Computed values

compound, space group, case, theory, result, experiment
SrGeSi3O9, "P-6c2, #188", -, r²SCAN, enthalpy of formation -2.85 eV/atom, -
YCu4Al, "Cmmm, #65", -, r²SCAN, density 6.80 g cm⁻³; formation energy with respect to competing phases -8 meV atom⁻¹; density of states at the Fermi level 0.47 per eV per atom, -
Cs4RbF5, I4/m, -, HSE, calculated minimum direct band gap 7.40 eV, -
KCuSc2S4, "R3m, #160", "element: Cu, temperature: 600, vacancies: 0", "PET-MAD corrected by r²SCAN, by classical dynamics", "Cu diffusion activation energy Ea (pristine crystal, MD with a DFT-corrected MLIP) 0.35 eV", -
Hf4CS, P63/mmc, -, r²SCAN, enthalpy of formation -0.92 eV/atom, -
IrGa3, "Cmcm, #63", (010)-oriented surface, RPBE, O adsorption energy (RPBE) -0.19 eV, -
LiBiO3, "C2/m, #12", -, HSE, calculated energy band gap 2.43 eV, LiBiO3 (Pccn): optical gap 1.7 eV (diffuse reflectance)
"12 nm of Si with 2×10²⁰ cm⁻³ P on 1×10¹⁷ cm⁻³ B, after 0.7 s at 950 °C", -, -, VASP (r²SCAN) with the Fermi model, amount of drive-in 4.74 nm; sheet rho 658 Ω/sq; junction steepness 0.477 nm/decade; activated dopant concentration at the surface 11.9 10¹⁹ cm⁻³, -
rhombohedral NaAsF6, R-3, -, DD-r²SCANH with spin-orbit coupling, offset of the lowest direct gap above the band gap computed with DD-r²SCANH 0.06 eV, -
barrier layer of 2 nm TiN whose Σ5(210) grain boundaries are stuffed with sulfur, -, -, our DFT code (PBE) with saddles, decimal logarithm of the life in hours 12.1; copper solution energy E_sol 1.59 eV; activation energy for copper migration 1.02 eV; GB energy -0.462 J/m², -
SrCa2Si2O7, "I4/mmm, #139", -, HSE, calculated minimum direct band gap 6.73 eV, -
Ca3Mg2Bi2Te2, "R-3m, #166", -, r²SCAN, enthalpy of formation -1.24 eV/atom, -
TlOCl, P42/nmc, -, r²SCAN+rVV10, volume 20.8 Å3/atom, -
MgGaAlTe4, I-4, -, r²SCAN+rVV10, enthalpy of formation -0.61 eV/atom, -
Cl–Si(O)–Si–F dimers at +1.2% strain, -, -, GGA-PBE, strain plus steric repulsion energy 1.07 eV per dimer; ionization potential 5.91 eV, -
RaPd2P2, "P4/mmm, #123", "(001)-oriented surface, differently terminated", r²SCAN, surface energy γ 0.92 J/m², -
Li3Bi5I12, "R3, #146", -, r²SCAN, enthalpy of formation -0.70 eV/atom, -
RbOH, "Cmc21, #36", -, r²SCAN, net spin moment 0.00 Bohr magnetons per atom, -
"Si: silicon with 3 As added and 4 Si removed, in charge state +1, structure a60a42", -, -, our DFT code (PBEsol), E_rel (start = 0) -0.48 eV, -
ScNi5, P6/mmm, -, r²SCAN, net spin moment 0.32 Bohr magnetons per atom, -
spinel CaY2S4, -, -, r²SCAN, volume 27.1 Å3/atom, -
W2O3Se5, "Cc, #9", -, r²SCAN+rVV10, net spin moment 0.00 Bohr magnetons per atom, -
Pt5AlP, P4/mmm, -, r²SCAN, density 16.40 g cm⁻³; formation energy with respect to competing phases -31 meV atom⁻¹; energy of cohesion 5.72 eV/atom; density of states at the Fermi level 0.12 per eV per atom, -
Pt5CdAs, "P4/mmm, #123", -, r²SCAN, enthalpy of formation -0.30 eV/atom, -
TbRu2Si2, I4/mmm, -, r²SCAN, enthalpy of formation -0.98 eV/atom, -
BaCrBeP2, I-4m2, -, r²SCAN, enthalpy of formation -0.78 eV/atom, -
"SiO2: α-quartz with 1 B added, and 1 O and 1 Si removed, in charge state −1, structure baf008", -, -, our DFT code (PBEsol), E_rel (start = 0) -4.18 eV, -
RbSiHSe, C2/m, (100) surface, r²SCAN+rVV10, ionization potential 3.60 eV, -
Hf2N2ICl, P21/m, (001) surface, r²SCAN+D4, surface energy γ 0.07 J/m², -
F–Ge2Si4–CH3 with a sheet electron concentration of 1.2×10¹³ cm⁻², -, -, "Our DFT code (LDA, charged gate)", Stark shift of the band gap 185 meV; capacitive equivalent oxide thickness (CET) 1.97 nm, -
LiPtInSn, "F-43m, #216", -, r²SCAN+rVV10, enthalpy of formation -0.47 eV/atom, -
rocksalt InN, "Fm-3m, #225", -, HSE, calculated energy band gap 1.04 eV, "InN (phase not stated): band gap 0.7 eV (298 K, low doping, approximate)"